Calculated properties

monoclinic CoPd₃Si₄ [No. 6] / r²SCAN / cell length a 5.468 angstrom / lattice parameter b 3.376 angstrom / c lattice constant 6.023 angstrom
orthorhombic TlCrO₂Cl₂ [No. 25] / r²SCAN+rVV10 / cell length a 3.392 angstrom / lattice parameter b 3.951 angstrom / c lattice constant 8.124 angstrom
triclinic HfZr₅N₅ [No. 2], Sn_{Zr} defect (site 3 of 3), 1 in 15 / r²SCAN / cell length a 4.623 angstrom / lattice parameter b 5.614 angstrom / c lattice constant 6.449 angstrom / mean distance between the dopant and its 5 nearest neighbours 2.369 angstrom / per-atom volume change ΔV/V_0 0.305 %
tetragonal YAlO₂S [No. 99] / r²SCAN / cell length a 3.650 angstrom / c lattice constant 5.477 angstrom
triclinic Tl₂Pb₂Se₃ [No. 2] / GGA-PBEsol / cell length a 4.302 angstrom / lattice parameter b 6.736 angstrom / c lattice constant 7.500 angstrom
Sr2Ca [I4/mmm] / r²SCAN / cell length a 4.233 angstrom / c lattice constant 17.42 angstrom / mass density 2.291 g/cm³ / average nearest-neighbor distance ⟨d_NN⟩ 4.100 angstrom / shortest interatomic distance 4.100 angstrom
orthorhombic Sc₅Rh₆Ga [No. 71] / r²SCAN / cell length a 4.479 angstrom / lattice parameter b 6.373 angstrom / c lattice constant 13.41 angstrom
orthorhombic V₁₅Co [No. 65] / r²SCAN / cell length a 5.911 angstrom / lattice parameter b 8.396 angstrom / c lattice constant 8.362 angstrom